Formula; Case; Method; Remark; Result
O vacancy near the interface of monoclinic HfO2(001) on amorphous SiO2; 5.9 Å into the monoclinic HfO2 from interface 1, total charge +1, reaction: H in the O vacancy → the vacancy + H on a nearby anion; HISS + transition-state theory with a kT/h prefactor; "one path at one site in one model; not checked against measurements"; "log10 of the zero-point-corrected forward rate per second (at 125 °C) -26.7; log10 of the zero-point-corrected forward rate per second (at 400 °C) -10.3"
Ge-centred dangling bond with Si₂Ge back-bonds near the SiO2/Si0.25Ge0.75(001) interface with Si0.25Ge0.75 at its own relaxed lattice constant; 1.4 Å into the Si0.25Ge0.75 from interface 1, total charge 0, reaction: Ge• + HF → Ge-F + H; r2SCAN+rVV10 + transition-state theory with a kT/h prefactor; "one path at one site in one model; the released atom ends up bonded, not free; not checked against measurements"; "log10 of the zero-point-corrected forward rate per second (at 125 °C) -5.2; log10 of the zero-point-corrected forward rate per second (at 400 °C) 2.4; log10 of the zero-point-corrected reverse rate per second (at 125 °C) -2.4; log10 of the zero-point-corrected reverse rate per second (at 400 °C) 4.1"
oxygen vacancy close to the Si(001)–SiO2 interface in structural model 2; 0.3 Å into the amorphous SiO2 from interface 1, total charge 0, reaction: Si-Si + H2O → Si-OH + H-Si; r2SCAN + transition-state theory with a kT/h prefactor; "one path at one site in one model; the bonds that change differ from those named; not checked against measurements"; "log10 of the zero-point-corrected forward rate per second (at 125 °C) 10.6; log10 of the zero-point-corrected forward rate per second (at 400 °C) 11.8; log10 of the zero-point-corrected reverse rate per second (at 125 °C) -11.5; log10 of the zero-point-corrected reverse rate per second (at 400 °C) -1.3"
near-interface oxygen vacancy in a-Al2O3/a-InGa3Zn2O8; 0.3 Å into the amorphous InGa3Zn2O8 from interface 1, total charge +1, reaction: H in the O vacancy → the vacancy + H on a nearby anion; HSE06 + transition-state theory with a kT/h prefactor; "one path at one site in one model; not checked against measurements"; "log10 of the zero-point-corrected forward rate per second (at 125 °C) -7.2; log10 of the zero-point-corrected forward rate per second (at 400 °C) 1.2; log10 of the zero-point-corrected reverse rate per second (at 125 °C) -8.5; log10 of the zero-point-corrected reverse rate per second (at 400 °C) 0.5"
a Si dangling bond (backed by two Si and one O) near the interface of HfO2 on Si(001); 0.4 Å into the Si from interface 1, the upper (001) face of Si against HfO2, total charge 0, reaction: Si• + H2O → Si-OH + H; RPBE + transition-state theory with a kT/h prefactor; "one path at one site in one model; the released atom ends up bonded, not free; not checked against measurements"; "log10 of the zero-point-corrected forward rate per second (at 125 °C) 0.7; log10 of the zero-point-corrected forward rate per second (at 400 °C) 5.9; log10 of the zero-point-corrected reverse rate per second (at 125 °C) -5.2; log10 of the zero-point-corrected reverse rate per second (at 400 °C) 2.5"
Ge dangling bond with two Ge and one O back bonds near the Ge(001)/GeO2 interface; 0.9 Å into the Ge from interface 1, total charge -1, reaction: Ge-H + H in a bond of the channel → bare Ge + H2; HISS + transition-state theory with a kT/h prefactor; "one path at one site in one model; the bonds that change differ from those named; not checked against measurements"; "log10 of the zero-point-corrected forward rate per second (at 125 °C) 1.2; log10 of the zero-point-corrected forward rate per second (at 400 °C) 6.2; log10 of the zero-point-corrected reverse rate per second (at 125 °C) -2.9; log10 of the zero-point-corrected reverse rate per second (at 400 °C) 3.8"
near-interface N dangling bond back-bonded to two Si for Si3N4 on polar GaN faces; 5.2 Å into the amorphous Si3N4 from interface 1, the Ga face, (0001), of GaN against Si3N4, total charge 0, reaction: N• + H2 → N-H + H; HISS + transition-state theory with a kT/h prefactor; "one path at one site in one model; not checked against measurements"; "log10 of the zero-point-corrected forward rate per second (at 125 °C) 4.9; log10 of the zero-point-corrected forward rate per second (at 400 °C) 8.4; log10 of the zero-point-corrected reverse rate per second (at 125 °C) 1.9; log10 of the zero-point-corrected reverse rate per second (at 400 °C) 6.6"
an O vacancy near the interface of amorphous Al2O3 on amorphous In3GaZn2O8; 2.4 Å into the amorphous In3GaZn2O8 from interface 2, total charge 0, reaction: the O vacancy + H2 → 2 H on its cations; HISS + transition-state theory with a kT/h prefactor; "one path at one site in one model; not checked against measurements"; "log10 of the zero-point-corrected forward rate per second (at 125 °C) -6.6; log10 of the zero-point-corrected forward rate per second (at 400 °C) 1.6; log10 of the zero-point-corrected reverse rate per second (at 125 °C) -4.6; log10 of the zero-point-corrected reverse rate per second (at 400 °C) 2.8"